{"compound": "a-Se0.342Te0.238Sb0.23As0.19", "method": "r²SCAN+D3", "remark": "a learned potential made the glass", "formation energy [eV/atom]": -0.0377}
{"compound": "a-Al0.55Sr0.31Si0.14Ox", "method": "r2SCAN", "remark": "a learned potential made the glass", "formation energy [eV/atom]": -3.175}
{"compound": "a-As0.42Te0.4Ge0.18", "method": "r²SCAN+D3", "remark": "a learned potential made the glass", "formation energy [eV/atom]": 0.0963}
{"compound": "a-Al0.5Mg0.26Si0.24Ox", "method": "r2SCAN", "remark": "a learned potential made the glass", "formation energy [eV/atom]": -3.018}